First-principles data

At the PBEsol level, Ge2Si (P3m1) shows a calculated band gap of 0.44 eV.

According to PBEsol, orthorhombic TaNaO3 (Pnma) has a calculated band gap of 2.65 eV. Measurements on TaNaO3 (Pnma) find a band gap of 4.1 eV (orthorhombic, direct).

At the WC level, TlLi3Te2Se (P4/mmm) shows a calculated band gap of 0.00 eV.

At the PBE+D3(BJ) level, a nanosheet of TiSeTe (P3m1) (N = 3 layers) shows a calculated band gap of 0.00 eV.

At the HSE06@PBE level, a nanosheet of CdCaCl4 (C2/m) (N = 2 layers) shows a calculated band gap of 5.31 eV.

According to PBEsol, the NiCoSi2(100) surface (Pmn21) (4.7 Å thin film) has a calculated band gap of 0.00 eV.

At the optB88-vdW level, the ScCsF4(100) surface (I-4m2) (12.2 Å thin film) shows a calculated band gap of 5.38 eV.

According to PBE, hcp Mn has a calculated band gap of 0.00 eV. Experiment gives Mn (phase not stated) a band gap of 0 eV (a metal, no gap).

At the HSE06 level, ordered Hg0.5Zn0.5Se (P63mc) shows a calculated band gap of 0.84 eV.

At the revTPSS level, TiHfO4 (Pmn21) shows a calculated band gap of 3.50 eV. In experiments on TiHfO4 (orthorhombic, Pbcn), the optical gap is 3.42 eV (nanostructure, nanocrystalline sputtered film, allowed indirect transition, optical transmission).

At the LDA level, a nanosheet of 2H-SnS2 (P-3m1) (N = 3 layers) shows a calculated band gap of 1.35 eV. Experimentally, SnS2 (P-3m1) has a band gap of 2.27 eV (monolayer).

At the HSE06@PBE level, the Ta3N5(001) surface (Cmcm) (10.2 Å thin film) shows a calculated band gap of 2.39 eV.

At the PBE level, a (100)-oriented film of BeLiAs (around 9 Å in thickness, indices relative to the ordered structure's axes, outermost Li exchanged for Zn) shows a calculated band gap of 0.00 eV.

According to HSE06, YScTa2O8 (P2) has a calculated band gap of 5.80 eV.

According to PBE, the ZrO2(100) surface (P42/nmc) (3.6 Å thin film) has a calculated band gap of 3.60 eV. Experimentally, bulk ZrO2 (tetragonal, P42/nmc) has a band gap of 5.8 eV.

According to rev-vdW-DF2, ordered Sn0.5Ge0.5Se (Pmc21) has a calculated band gap of 0.61 eV.

At the PBEsol level, the NiPtSi2(010) surface (Pmc21) (11.7 Å thin film) shows a calculated band gap of 0.00 eV.

At the PBE level, ordered Ge0.5Si0.5O2 (C2221) shows a calculated band gap of 4.39 eV.

According to r2SCAN+rVV10, NbSiC2 (P-4m2) has a calculated band gap of 0.00 eV.

At the LDA level, the (100) surface of SrScSi4 (I-4m2) (6.3 Å film) shows a calculated band gap of 0.00 eV.

At the PBE level, the ordered Sn0.5Ge0.25Si0.25(11-20) surface (R3m) (H-terminated 4.3 Å slab) shows a calculated band gap of 1.66 eV.

According to PBE, the (010) surface of ZnTiMoO6 (Cm) (5.5 Å film) has a calculated band gap of 2.13 eV.

At the SCAN level, GaBSb2 (P3m1) shows a calculated band gap of 0.00 eV.

According to PBEsol, the AlZr2N MAX phase(10-10) surface (5.6 Å thin film) has a calculated band gap of 0.00 eV.

At the PBE0@PBE level, the (001) surface of KNaTe (Pnma) (14.1 Å film) shows a calculated band gap of 3.19 eV.

According to r²SCAN, BiNaTe2 (R3m) has a calculated band gap of 1.05 eV.

At the PBEsol level, the AlGa2SbAs2(100) surface (Imm2) (4.1 Å thin film) shows a calculated band gap of 1.03 eV.

According to LDA (VWN), CsCl-type MnV has a calculated band gap of 0.00 eV.

According to r2SCAN+rVV10, LiAg3O2 (Ibam) has a calculated band gap of 1.02 eV.

At the PBEsol+D3(BJ) level, a sheet of Ge2CO2 (I-4m2) (1 layer) shows a calculated band gap of 1.72 eV.

At the LDA (VWN) level, a nanosheet of Sb2STe2 (R3m) (1L) shows a calculated band gap of 0.84 eV.

According to GW (G0W0@PBEsol), GaIn2Sc3N6 (R3) has a calculated band gap of 2.22 eV.